KB6 (Pm-3m, No. 221) | r²SCAN | 11 component of the elastic stiffness tensor in Voigt notation: 363 GPa | 12 component of the elastic stiffness tensor in Voigt notation: 27.1 GPa | 44 component of the elastic stiffness tensor in Voigt notation: 86.4 GPa
Li3AlF6 (Pna2_1, No. 33) | r²SCAN | closest Al–F contact distance: 1.79 Å | closest Li–F contact distance: 1.86 Å